{"formula": "O3 adsorbed on the (211) surface of iridium precovered with 1.6 hfac per nm²", "case": "1.82 nm² cell, hfac: hexafluoroacetylacetonate", "xc": "rev-vdW-DF2", "remark": "an adsorbed state may be short-lived; only a state on top of the layer, and a chemisorbed one may have been missed; it may split as it lands", "longest O-O bond length within the adsorbate [Å]": 1.29}